DFT results

Formula & Symmetry & Case & Theory & Distance of the chlorine atom from its nominal lattice position [Å] \\
\hline
ruthenium & P6$_3$/mmc, no. 194 & interstitial carbon paired with off-centre substitutional chlorine on the ruthenium site, 96-site supercell, 3.51 Å apart, sharing no host neighbours, C beside 6 Ru, Cl beside 3 Ru & r2SCAN & 0.55 \\